Relaxed structures from a DFT study of the etch step (*Ge)2(*SiCl)GeCl + Cl2(g) → (*Ge)2GeCl2 + *SiCl2 (Cl2 breaking the Ge-Si dimer bond) on Si0.5Ge0.5(100)-(2×1), with one Cl on each dimer atom

They can include metastable forms, forms that only their symmetry keeps from distorting, and reference structures, such as a clean host or a free molecule. Many lattices were held, and may come from another functional. Learned potentials proposed many of the starting structures, and made any amorphous part.

A slab (10 Cl, 28 Ge, 16 H and 28 Si atoms), relaxed in r2SCAN+rVV10 with the first 32 atoms held:
82
Lattice="11.0667 0 0 0 11.0667 0 0 0 27.5" pbc="T T F"
H 3.596 0.844 6.008
H 9.13 0.837 6.005
H 4.705 1.918 6.013
H 10.255 1.961 6.027
H 0.814 3.578 6.035
H 6.37 3.603 6.013
H 1.926 4.693 6.019
H 7.489 4.716 6.039
H 9.122 6.337 6.039
H 3.593 6.367 6
H 4.722 7.495 6.027
H 10.248 7.492 6.04
H 0.82 9.111 6.042
H 6.348 9.117 6.04
H 1.931 10.231 6.012
H 7.464 10.232 6.009
Ge 2.767 0 6.954
Ge 8.3 0 6.954
Si 0 2.767 6.954
Ge 5.533 2.767 6.954
Ge 2.767 5.533 6.954
Si 8.3 5.533 6.954
Si 0 8.3 6.954
Si 5.533 8.3 6.954
Si 1.383 1.383 8.337
Ge 6.917 1.383 8.337
Si 4.15 4.15 8.337
Ge 9.683 4.15 8.337
Si 1.383 6.917 8.337
Si 6.917 6.917 8.337
Ge 4.15 9.683 8.337
Ge 9.683 9.683 8.337
Si 2.738 2.798 9.661
Si 0.031 5.528 9.692
Ge 5.539 5.541 9.724
Ge 2.744 8.291 9.738
Si 8.267 8.27 9.707
Si 5.552 11.052 9.704
Ge 0 0.044 9.763
Ge 8.336 2.734 9.777
Ge 4.136 1.384 11.001
Si 1.362 4.14 11.06
Si 6.955 4.164 11.056
Ge 9.652 6.855 11.069
Si 1.386 9.699 11.078
Ge 6.911 9.678 11.143
Si 9.701 1.392 11.227
Ge 4.162 6.945 11.207
Ge 5.545 2.828 12.379
Ge 11.003 8.368 12.416
Si 2.794 11.038 12.374
Si 0.069 2.773 12.501
Si 8.29 5.418 12.478
Ge 2.669 5.526 12.534
Ge 8.307 -0.001 12.649
Si 5.55 8.334 12.622
Si 1.444 1.314 13.747
Ge 4.134 4.129 13.85
Si 6.991 6.861 13.807
Ge 1.258 6.971 13.915
Si 4.087 9.748 13.889
Ge 6.731 1.418 13.965
Ge 9.731 4.074 13.982
Si 9.741 9.676 14.008
Ge 3.213 2.244 15.086
Si 5.545 5.564 15.101
Ge 8.813 7.737 15.128
Ge 2.185 8.898 15.112
Si 0.528 10.676 15.058
Si 4.904 0.463 15.178
Si 10.567 6 15.197
Ge 8.444 2.407 15.456
Cl 8.562 0.219 16.113
Cl 4.447 6.825 16.26
Cl 6.546 4.423 16.487
Cl 0.496 0.319 16.981
Cl 2.728 2.972 17.07
Cl 0.097 5.716 17.126
Cl 5.267 11.064 17.132
Cl 8.14 8.075 17.164
Cl 2.325 8.677 17.279
Cl 9.05 3.011 17.458

A slab (10 Cl, 28 Ge, 16 H and 28 Si atoms), relaxed in r2SCAN+rVV10 with the first 32 atoms held:
82
Lattice="11.0667 0 0 0 11.0667 0 0 0 27.5" pbc="T T F"
H 3.596 0.844 6.008
H 9.13 0.837 6.005
H 4.705 1.918 6.013
H 10.255 1.961 6.027
H 0.814 3.578 6.035
H 6.37 3.603 6.013
H 1.926 4.693 6.019
H 7.489 4.716 6.039
H 9.122 6.337 6.039
H 3.593 6.367 6
H 4.722 7.495 6.027
H 10.248 7.492 6.04
H 0.82 9.111 6.042
H 6.348 9.117 6.04
H 1.931 10.231 6.012
H 7.464 10.232 6.009
Ge 2.767 0 6.954
Ge 8.3 0 6.954
Si 0 2.767 6.954
Ge 5.533 2.767 6.954
Ge 2.767 5.533 6.954
Si 8.3 5.533 6.954
Si 0 8.3 6.954
Si 5.533 8.3 6.954
Si 1.383 1.383 8.337
Ge 6.917 1.383 8.337
Si 4.15 4.15 8.337
Ge 9.683 4.15 8.337
Si 1.383 6.917 8.337
Si 6.917 6.917 8.337
Ge 4.15 9.683 8.337
Ge 9.683 9.683 8.337
Si 5.526 0.006 9.703
Si 2.747 2.798 9.695
Si 0.053 5.503 9.694
Ge 5.526 5.53 9.725
Ge 2.745 8.29 9.737
Si 8.265 8.283 9.674
Ge 0.003 0.046 9.764
Ge 8.338 2.743 9.778
Ge 9.663 6.87 10.994
Ge 4.151 1.398 11.073
Si 1.358 4.118 11.123
Si 6.934 4.15 11.06
Si 1.406 9.713 11.077
Ge 6.881 9.667 11.086
Si 9.727 1.422 11.223
Ge 4.135 6.92 11.212
Si 2.735 0.021 12.425
Si 8.222 5.541 12.375
Ge 0.014 8.278 12.36
Ge 5.661 2.761 12.489
Ge 8.331 11.019 12.527
Si 0.024 2.796 12.603
Ge 2.717 5.468 12.61
Si 5.494 8.372 12.568
Si 6.938 6.949 13.738
Si 9.76 9.618 13.803
Si 1.396 1.317 13.915
Ge 4.231 4.074 13.948
Ge 9.619 4.315 13.897
Si 4.084 9.789 13.857
Ge 6.975 1.308 14.034
Ge 1.306 6.96 13.981
Ge 8.748 7.845 15.044
Si 5.607 5.628 15.117
Ge 2.206 8.934 15.12
Si 0.404 10.563 15.059
Si 5.044 0.406 15.177
Ge 3.305 2.163 15.165
Si 10.495 6.13 15.197
Ge 8.619 2.626 15.435
Cl 10.778 2.494 16.094
Cl 4.381 6.789 16.252
Cl 6.855 4.792 16.518
Cl 8.002 8.351 17.016
Cl 10.775 10.589 16.989
Cl 5.352 10.844 17.091
Cl 2.891 2.688 17.229
Cl 10.86 5.76 17.171
Cl 2.424 8.799 17.287
Cl 7.952 2.093 17.441
